First-principles data

When Co2ZrSi2 (space group I4/mmm) is calculated with revPBE, the density of states within about 0.2 eV of the Fermi level is 0.550 states/eV per atom.
We ran DFT (PBE) on the (10-10) surface of TaAl (space group R-3m) (5.9 Å film) and found that its density of states within about 0.2 eV of the Fermi level is 0.877 states/eV per atom.
We ran PBE+SOC on B2 RuTi and found that its density of states within about 0.2 eV of the Fermi level is 0.254 states/eV per atom and its mean Fermi velocity is 7.031 10⁵ m/s.
We ran DFT (PBEsol) on a (001) thin film of MgCuAl2 (thickness ~11 Å, Tl replacing the outermost Al atoms) and found that its density of states within about 0.2 eV of the Fermi level is 0.459 states/eV per atom.
We ran optB86b-vdW on the (110) surface of SrCu2Sb2 (space group P4/nmm) (slab thickness = 4.5 Å) and found that its density of states within about 0.2 eV of the Fermi level is 0.432 states/eV per atom.
When the (11-20) surface of PdPtSbI (space group P3m1) (6.3 Å film) is calculated with r2SCAN+SOC (remark: doubtful), the density of states within about 0.2 eV of the Fermi level is 0.222 states/eV per atom.
When the (110) surface of TiNbC2 (space group P4/mmm) (slab thickness = 8.8 Å) is calculated with WC, the density of states within about 0.2 eV of the Fermi level is 0.231 states/eV per atom.
We ran PBE+D3(BJ) on the (001) surface of FeB-type LaSi (space group Pnma) (8.9 Å film) and found that its density of states within about 0.2 eV of the Fermi level is 0.949 states/eV per atom.